Computed values

Crystal, Symmetry, System, Method, Onset of the high-absorption region (α ≥ 10/μm) [eV], 589 nm reflectivity [%], Refractive index n (λ = 589 nm), Extinction coefficient k at 589 nm, Refractive index n (λ = 193 nm), Extinction coefficient k at 193 nm
Ba2ZrTiO6, P4/mmm, -, mBJ, 3.725, 15.29, 2.284, 0.000, 2.364, 1.127
ordered Cd0.75Hg0.25S, "R3m, no. 160", +1% biaxial strain in the (11-20) plane, HSE, 2.995, 19.30, 2.517, 0.326, 2.789, 1.130